Computed values

We ran HSE06 on As on N's site next to S on N's site in wurtzite GaN [P63mc] and found that its transition level above valence band (+2/+1) is 0.17 eV and its transition level below conduction band (+2/+1) is 3.02 eV.

We ran HSE06 on a N_S center in MgZn2S3 [Imm2, no. 44] (site 2b at 0 0.5 0.23) and found that its transition level above valence band (+3/+2) is 0.05 eV, its transition level below conduction band (+3/+2) is 3.65 eV, its transition level above valence band (0/-1) is 0.64 eV and its transition level below conduction band (0/-1) is 3.05 eV.

When the Na_Zn-Ag_Zn associate in wurtzite ZnO [P63mc, no. 186] is calculated with r2SCAN, the transition level above valence band (0/-1) is 0.19 eV and the transition level above valence band (-1/-2) is 1.11 eV.

When a W_Ta center in γ-TaON (site 4i at 0.19 0 0.8) is calculated with HSE06, the transition level above valence band (+1/0) is 2.77 eV, the transition level below conduction band (+1/0) is 0.60 eV, the transition level above valence band (0/-1) is 3.05 eV and the transition level below conduction band (0/-1) is 0.33 eV.